Calculated properties

[rev-vdW-DF2] P out-diffusion at Si-terminated Mo3Si(110), 1.5 P atoms/nm², from the most stable subsurface site within 2.15 Å of the surface to the most stable surface site (remark: not checked against measurements; a host atom moved far off its site; metastable, as a structure with a displaced host atom lies lower; the saddle leads to a state with a displaced host atom; not the effective barrier, as the route passes a lower minimum that would trap the atom): energy of the saddle point relative to the starting site, without zero-point energy = 0.08 eV
[ωB97M-V//ωB97X-D3(BJ)] IrH(CO)4···NH2 pre-reaction complex for gas-phase abstraction leading to Ir(CO)4 + NH3, doublet state (remark: not checked against measurements; strong spin-orbit coupling is left out): enthalpy minus the summed enthalpies of the isolated reactants, all at 298 K = -7.7 kJ mol⁻¹
[binary-encounter-Bethe (BEB) theory on G0W0 levels//ωB97X-D3(BJ)] gaseous Au(C2H4), name: (ethylene)gold (remark: not checked against measurements): total EI cross section (8 eV) = 0.235 Å², total EI cross section (10 eV) = 0.670 Å², total EI cross section (12 eV) = 1.69 Å², total EI cross section (15 eV) = 3.47 Å², total EI cross section (20 eV) = 6.29 Å², total EI cross section (30 eV) = 10.0 Å²
[ωB97M-V//ωB97X-D3(BJ)] the gas-phase reaction HCl + SiF(OSiH3)3 → HF + SiCl(OSiH3)3, second reactant: a molecular model of a fluoride; surface modeled: silica (remark: not checked against measurements): free enthalpy of reaction Δ_rG at 300 °C and 1 bar = 50.2 kJ mol⁻¹, free enthalpy of reaction Δ_rG at 400 °C and 1 bar = 50.2 kJ mol⁻¹
[optB86b-vdW on r2SCAN geometries] cubic NbC (space group Fm-3m, No. 225), niobium-site iridium (remark: not checked against measurements): dissolution energy of Ir with elemental bulk Ir and Nb as reference states = 4.12 eV
[DFT-PBEsol] alpha-cristobalite SiO2 (101) surface carrying 4.9 × 10¹⁴ single silanols/cm², band of the O-H stretch of hydrogen-bonded OH bonded to Si (one mode per cell) at the reacting site after the step O-HfBr3* + H2S → O-HfBr2(SH)* + HBr (earlier: HfBr4 binds at O-H and loses Br as HBr), A_cell = 1.6 nm² (remark: not checked against measurements; the product may have lower forms): IR intensity per cell with the field normal to the surface = 260 km/mol
[PBEsol on r2SCAN geometries] hexagonal Ti2AlC (space group P6_3/mmc, No. 194), aluminum-site tungsten (remark: not checked against measurements): dissolution energy of W with elemental bulk W and Al as reference states = 2.48 eV
[hybrid DFT (HSE06)] cassiterite (SnO2), nitrogen–nitrogen complex (N_O–N_O), charge +2, spin 1, about C1 symmetry, nucleus: Sn with 5 O at 2.00 to 2.06 Å and 1 N at 2.26 Å, 3.17 Å from the atom with the most spin (remark: the isotropic part lacks core polarization): ¹¹⁹Sn isotropic hyperfine parameter = -280 MHz, anisotropic ¹¹⁹Sn hyperfine coupling constant b (A∥ = a + 2b) = -18.4 MHz